Calculated properties

| compound | space group | system | functional | remark | result |
|---|---|---|---|---|---|
| quartz (SiO2) | #154 | H_i–C_O pair, charge 0, spin 1/2, about C1 symmetry, nucleus: O with 2 Si at 1.61 to 1.62 Å, 2.8 Å from the atom with the most spin | DD-PBE0 on HSE06 geometries | - | isotropic hyperfine parameter a for ¹⁷O -6.80 MHz; ¹⁷O anisotropic HFCC A_aniso (A∥ = A_iso + 2A_aniso) -2.47 MHz; CQ(¹⁷O) -5.16 MHz; net unpaired spin inside the atomic Voronoi polyhedron 0.015 electrons |
| InGaZnO4 | #10 | point defect O_i, Ga and Zn ordered in rows, charge -1, spin 1/2, about Cs symmetry, nucleus: O with 1 Ga at 1.96 Å and 3 In at 2.12 to 2.34 Å, 4.45 Å from the atom with the most spin | HSE06 | this charge is never the stable one; the state is in doubt | isotropic hyperfine parameter a for ¹⁷O -26.4 MHz; ¹⁷O anisotropic HFCC A_aniso (A∥ = A_iso + 2A_aniso) -10.6 MHz; CQ(¹⁷O) 1.48 MHz; ηQ 0.62; net unpaired spin inside the atomic Voronoi polyhedron 0.059 electrons; s-orbital spin population in the atom's PAW sphere 0.004 electrons |
| alpha-Al2O3 | R-3c | F on O's site next to interstitial H, charge +1, spin 1/2, about C1 symmetry, nucleus: O with 4 Al at 1.86 to 1.98 Å and 1 H at 2.05 Å, 2.05 Å from the atom with the most spin | PBEsol on HSE06 geometries | this charge is never the stable one | isotropic hyperfine parameter a for ¹⁷O -26.3 MHz; ¹⁷O anisotropic HFCC A_aniso (A∥ = A_iso + 2A_aniso) -7.73 MHz; CQ(¹⁷O) 2.03 MHz; net unpaired spin inside the atomic Voronoi polyhedron 0.044 electrons |
| HfO2 | #29 | point defect O_i, charge -1, spin 1/2, about C1 symmetry, nucleus: O with 3 Hf at 2.01 to 2.22 Å, 3.93 Å from the atom with the most spin | DD-PBE0 on HSE06 geometries | this charge is never the stable one; the electron may be partly the host's own | isotropic hyperfine parameter a for ¹⁷O -2.12 MHz; ¹⁷O anisotropic HFCC A_aniso (A∥ = A_iso + 2A_aniso) -3.33 MHz; CQ(¹⁷O) 2.02 MHz; net unpaired spin inside the atomic Voronoi polyhedron 0.017 electrons |
| rutile (TiO2) | - | point defect Fe_Ti, charge 0, spin 2, about D2h symmetry, nucleus: O with 1 Fe at 1.87 Å and 2 Ti at 1.94 to 2.07 Å, 1.87 Å from the atom with the most spin, mean of 4 alike | HSE06 | - | isotropic hyperfine parameter a for ¹⁷O -4.99 MHz; ¹⁷O anisotropic HFCC A_aniso (A∥ = A_iso + 2A_aniso) 3.35 MHz; CQ(¹⁷O) -4.92 MHz; ηQ 0.51; net unpaired spin inside the atomic Voronoi polyhedron 0.034 electrons; s-orbital spin population in the atom's PAW sphere 0.002 electrons |
| monoclinic ZrO2 | - | point defect Fe_Zr, charge 0, spin 2, about C1 symmetry, nucleus: O with 1 Fe at 1.82 Å and 2 Zr at 2.15 to 2.20 Å, 1.82 Å from the atom with the most spin | r2SCAN on HSE06 geometries | the ground state is unsure; in a test radical the isotropic part was over 25% off the all-electron value | isotropic hyperfine parameter a for ¹⁷O -7.53 MHz; ¹⁷O anisotropic HFCC A_aniso (A∥ = A_iso + 2A_aniso) 3.79 MHz |